* wurtzite GaN (P63mc), (10-10) surface, 11.2 Å film: DFT (PBE) specific surface energy 1.56 J/m²
* tetra-auricupride (AuCu), (110) face, 12.1-Å-thick slab: MACE-MPA-0 (machine-learned potential) specific surface energy 1.00 J/m²